Compound	Space group	System	experiment	Functional	Remark	Surface energy [J/m2]
triclinic Dy16O23(O2)	P1	(113) surface plane	-	r2SCAN	-	1.07
Sc2HfN3	I4/mmm	(110) surface	-	r2SCAN	-	1.54
kappa-Al2O3(102)	-	-	Al2O3 (phase not stated): mean surface energy 0.9 J/m²	r2SCAN	-	1.84
monoclinic NiRhBi4(111)	P21/c	without spin polarization	-	r2SCAN+rVV10	-	0.69
cubic Tl3TaS4(110)	I-43m	-	-	r2SCAN	may be polar	0.56
triclinic Sc7Ti22TaW3N33(100)	P1	-	-	r2SCAN	-	1.72
monoclinic Li10Lu10O19(21-1)	C2	-	-	r2SCAN	-	0.98
GeTe	Pnma	(001) surface	-	r2SCAN+rVV10	-	0.34
tetragonal CaCu9In2(211)	P4/mbm	-	-	r2SCAN	-	1.34
rhombohedral NaAl2SnP3(11-23)	R3m	-	-	r2SCAN+rVV10	may be polar	1.01
monoclinic FePd6(201)	C2/m	-	-	r2SCAN	-	1.84
orthorhombic Ca5Sn2Te8(110)	Immm	-	-	r2SCAN	-	0.29
cubic TlMoO3(110)	Pm-3m	-	-	r2SCAN+rVV10	-	0.77
NaBaSnSbO6	F-43m	(311) surface	-	r2SCAN	may be polar	1.53
tetragonal TiCo2Ni(212)	P4/mmm	-	-	r2SCAN	-	2.72
monoclinic Mg2Cd8Be10Se15S5(010)	Pc	-	-	r2SCAN+rVV10	-	0.52
rhombohedral Zr2Cu2Zn15(0001)	R-3m	-	-	r2SCAN	-	1.24
orthorhombic AuI(131)	Cmcm	-	-	r2SCAN+rVV10	-	0.27
TlHfO(AsO4)	Pna21	(201) surface	-	r2SCAN	may be polar	0.88
tetragonal In3GaN4(112)	I-42m	-	-	r2SCAN+rVV10	may be polar	2.45
rhombohedral CaBi2S4(0001)	R-3m	-	-	r2SCAN	-	0.03
1T-MoS2(10-12)	P-3m1	-	-	r2SCAN+rVV10	perhaps lowered by a distortion	0.31
cubic TaMnSb(210)	F-43m	-	-	r2SCAN	-	1.77
hexagonal AuAlS2(11-20)	P63/mmc	-	-	r2SCAN	-	0.52